{"formula": "Cs₂SiAs₂", "sg": "Ibam, No. 72", "xc": "DFT-PBEsol", "computed widest gap near the Fermi level [eV]": 1.057, "computed gap between filled and empty levels [eV]": 1.057}